Task: estimate the GGA-PBEsol result for the D019 Ti$_3$Sn(0001) surface (No. 194) (7.0-Å-thick slab).
Answer: mean nearest-neighbour distance 2.834 Å, slab thickness between the outermost nuclei 5.184 Å and shortest interatomic contact 2.814 Å

Task: estimate the GGA-PBE result for the phenacite-type Ge$_3$N$_4$(0001) surface (4.7-Å-thick slab).
Answer: mean nearest-neighbour distance 1.802 Å, slab thickness between the outermost nuclei 3.825 Å and shortest interatomic contact 1.744 Å

Q: What does PBE+D3(BJ) give for an atomically thin sheet of WMoSe$_4$ (No. 59) (2-layer slab)?
A: The mean nearest-neighbour distance is 2.531 Å, the distance between the outermost atomic planes is 9.751 Å and the mean spacing of neighbouring layers is 6.391 Å.

Task: estimate the GGA-PBE result for the CrMoCN(11$\bar{2}$0) surface (No. 156) (4.2-Å-thick slab) (remark: doubtful).
Answer: mean nearest-neighbour distance 1.958 Å, slab thickness between the outermost nuclei 2.765 Å and shortest interatomic contact 1.876 Å

Task: estimate the GGA-PBEsol result for the L11 NiCu(10$\bar{1}$0) surface (3.6-Å-thick slab).
Answer: mean nearest-neighbour distance 2.379 Å, slab thickness between the outermost nuclei 2.452 Å and shortest interatomic contact 2.316 Å

Q: What does GGA-PBEsol give for the Pd$_4$Se(001) surface (No. 114) (5.6-Å-thick slab)?
A: The mean nearest-neighbour distance is 2.391 Å, the slab thickness between the outermost nuclei is 5.226 Å and the shortest interatomic contact is 2.365 Å.

Q: What does GGA-PBEsol give for the (110) surface of NiCu5 (P4/mmm) (7.1 Å film)?
A: The mean nearest-neighbour distance is 2.454 Å, the slab thickness between the outermost nuclei is 5.303 Å and the shortest interatomic contact is 2.410 Å.

Q: What does GGA-PBE give for the ZrTiSi$_2$(010) surface (No. 26) (15.5-Å-thick slab)?
A: The mean nearest-neighbour distance is 2.532 Å, the slab thickness between the outermost nuclei is 14.49 Å and the shortest interatomic contact is 2.388 Å.

Q: What does PBE+D3(BJ) give for an atomically thin sheet of Ga$_2$TeSe (No. 160) (3-layer slab)?
A: The mean nearest-neighbour distance is 2.513 Å, the distance between the outermost atomic planes is 21.04 Å and the mean spacing of neighbouring layers is 8.072 Å.

Task: estimate the GGA-PBEsol result for the SrBiSbO$_6$(11$\bar{2}$0) surface (No. 149) (5.4-Å-thick slab).
Answer: mean nearest-neighbour distance 2.001 Å, slab thickness between the outermost nuclei 4.819 Å and shortest interatomic contact 1.851 Å

Task: estimate the r2SCAN meta-GGA result for the Sr$_2$TiSnO$_6$(100) surface (No. 127) (11.3-Å-thick slab).
Answer: mean nearest-neighbour distance 2.037 Å, slab thickness between the outermost nuclei 10.71 Å and shortest interatomic contact 1.761 Å

Q: What does DFT-LDA give for the Li$_3$Ga$_2$AlO$_6$(100) surface (No. 12) (4.3-Å-thick slab)?
A: The mean nearest-neighbour distance is 1.825 Å, the slab thickness between the outermost nuclei is 3.155 Å and the shortest interatomic contact is 1.723 Å.